DFT (PBEsol) gives VW2CN2 [C2] (at 5 GPa) (remark: without LO-TO splitting) a maximum zone-center phonon frequency (no LO-TO splitting) of 746 1/cm. r2SCAN meta-GGA gives InAl2NSb2 [Cm] (remark: without LO-TO splitting) a maximum zone-center phonon frequency (no LO-TO splitting) of 810 1/cm. HSE06 hybrid DFT gives L12 ZrRh₃ (remark: without LO-TO splitting) a maximum zone-center phonon frequency (no LO-TO splitting) of 220 1/cm. MACE-MPA-0 (machine-learned potential) predicts that LaNiAl₄Ge₂ [R3̄m, rhombohedral] (-2% biaxial strain in the (0001) plane) (remark: without LO-TO splitting) has a maximum zone-center phonon frequency (no LO-TO splitting) of 301 1/cm. B3LYP gives PbZnO₂ [Pnma, orthorhombic] (at 8 GPa) (remark: without LO-TO splitting) a maximum zone-center phonon frequency (no LO-TO splitting) of 589 1/cm. DFT (PBEsol) predicts that Cs₃AgBr₂ [I4/mmm, tetragonal] (remark: without LO-TO splitting) has a maximum zone-center phonon frequency (no LO-TO splitting) of 72 1/cm. r2SCAN meta-GGA gives KCaBr₃ [Cmcm, orthorhombic] (-1.5% biaxial strain in the (001) plane) (remark: without LO-TO splitting) a maximum zone-center phonon frequency (no LO-TO splitting) of 220 1/cm. DFT (PBEsol) gives Au3Ni2In [P-6m2] (remark: without LO-TO splitting) a maximum zone-center phonon frequency (no LO-TO splitting) of 251 1/cm. PET-MAD-S 1.6 (machine-learned potential) gives Na₂LiRhH₆ [P3̄m1, trigonal] (+1.6% biaxial strain in the (0001) plane) (remark: without LO-TO splitting) a maximum zone-center phonon frequency (no LO-TO splitting) of 1868 1/cm. DFT (PBEsol) predicts that Ba₂AlNbO₆ [Fm3̄m, cubic] (at 1.5 GPa) (remark: without LO-TO splitting) has a maximum zone-center phonon frequency (no LO-TO splitting) of 769 1/cm. HSE06 hybrid DFT predicts that Ca₂ScRuO₆ [Fm3̄m, cubic] (remark: not the ground state; without LO-TO splitting) has a maximum zone-center phonon frequency (no LO-TO splitting) of 895 1/cm. DFT (PBEsol) predicts that TiRhCu₄ [F4̄3m, cubic] (remark: without LO-TO splitting) has a maximum zone-center phonon frequency (no LO-TO splitting) of 402 1/cm.